Computed values

According to r2SCAN, LaIrIn5 in P4/mmm has an average La Bader charge of 1.25 e, an average Ir Bader charge of -1.37 e and an average In Bader charge of 0.02 e.